First-principles data

r²SCAN gives the complex formed by a Sc substitutional on Hf and a Sc substitutional on Hf in monoclinic HfO2 (P21/c) (defect charge of 0) a QTAIM charge of a single Hf atom 4.2 Å away from the defect centre of 2.65 e, a QTAIM charge of a single Hf atom 4.4 Å away from the defect centre of 2.65 e, a QTAIM charge of a single Hf atom 4.5 Å away from the defect centre of 2.65 e, a QTAIM charge of a single O atom 5.4 Å away from the defect centre of -1.34 e and a QTAIM charge of a single O atom 5.7 Å away from the defect centre of -1.30 e.